DFT results

Sr₂CoSbO₆ (I4/mmm, tetragonal) was studied in r²SCAN+U, where its maximum atomic magnetic moment μ_max equals 2.98 Bohr magnetons, its μ0M equals 0.00 T and its E(lowest non-FM order) − E(FM) equals -67.8 meV per magnetic atom.

Within r2SCAN, CsBeI₃ (Immm, orthorhombic) is found to have a r2SCAN-calculated ε_inf of 3.37.

SrGa₃Ge (I4mm, tetragonal) (wavelength: 800, thickness: 10) was studied in PBEsol, from the optical spectrum, where its Drude plasma frequency equals 5.28 eV.

Within PBEsol with the coupling to phonons, Th₃PbSb₂ (P-3m1, trigonal) is found to have a γ of 11.89 mJ/(mol K²).

Bi₂ThB₂O₈ (R-3m, rhombohedral) was studied in r²SCAN+rVV10, where its density ρ equals 9.25 g/cc, its E_hull (compound itself excluded from the hull) equals 94 meV atom⁻¹ and its crystal binding energy relative to isolated atoms equals 6.06 eV atom⁻¹.

Within r²SCAN+rVV10, Th₂Sb₂TeSe (P4mm, tetragonal) is found to have a density ρ of 8.93 g/cc, an E_hull (compound itself excluded from the hull) of 56 meV atom⁻¹, a crystal binding energy relative to isolated atoms of 5.24 eV atom⁻¹ and an electronic density of states at the Fermi level N(EF) of 0.40 per eV per atom.

Within phonons alone in r²SCAN, at 300 K, Sc₂GeS (I4₁/amd, tetragonal) is found to have an electronic mean free path ℓ at T = 300 K calculated with r²SCAN of 19.1 nm.

TaH₂ (tantalum dihydride) (Fm-3m, cubic) was studied in linear response in PBEsol, where its total EPC strength equals 0.72.

LuCuS₂ (Pnma, orthorhombic) was studied in r2SCAN, where its E_f equals -1.55 eV atom⁻¹.

ordered Na₁.₇₅Li₀.₂₅O (R3m, rhombohedral) was studied in G₀W₀@r²SCAN, where its calculated minimum direct band gap (G0W0+SOC) equals 4.66 eV and its calculated Eg,dir − Eg (G0W0+SOC) equals 0.00 eV.

Rb₂CuVS₄ (Fddd, orthorhombic) was studied in r²SCAN+rVV10, where its density ρ equals 3.32 g/cc, its E_hull (compound itself excluded from the hull) equals 12 meV atom⁻¹ and its crystal binding energy relative to isolated atoms equals 4.08 eV atom⁻¹.

KAs4O6(N3) (P6/mmm) was studied in r²SCAN+rVV10, where its magnetic moment per atom equals 0.00 Bohr magnetons per atom.

Within r2SCAN, PtSe (P4/mbm, tetragonal) is found to have an E_f of -0.27 eV atom⁻¹.

Within r²SCAN+rVV10, Rb₂Pb₂O₃ (I2₁3, cubic) is found to have a pressure derivative of the average refractive index (dn/dP) of 32.50 10⁻³ per GPa, a max. stress optical coefficient (SOC) of 49.23 per TPa, a highest AO figure of merit for longitudinal acoustic waves of 79.8 10⁻¹⁵ s³/kg and a max. Brillouin FOM (n⁷p²/ρv) of 713 10⁻⁹ m² s/kg.

orthorhombic lanthanum lutetium oxide was studied in r2SCAN, where its elastic shear modulus equals 75 GPa and its elastic modulus (E) equals 193 GPa.

Within PBEsol, Sc₂RhPd (Fm-3m, cubic) is found to have a smallest principal value of the phonon-limited resistivity tensor at 300 K of 7.72 μΩ·cm, a maximum-to-minimum directional resistivity ratio of 1.00, a ρph(77 K) from Ziman's resistivity formula of 1.37 μΩ·cm, a temperature coefficient of resistivity (TCR) due to electron-phonon scattering at 300 K of 0.36 % per K, a Drude relaxation time at 300 K of 19.1 fs and a plasma frequency (PBEsol) of 5.76 eV.